Computed values

According to DFT (PBEsol), Li2ZnGa [F-43m] (wavelength: 555, thickness: 10) has a colour coordinate a* of 45, a color coordinate b* of -23, a CIELAB chroma C*_ab of 50, a planar-surface α_s of 29 %, a light transmittance τ_v of a layer of thickness 10 nm under daylight illumination of 75 % and a hyperbolic window width ΔE of 0.00 eV.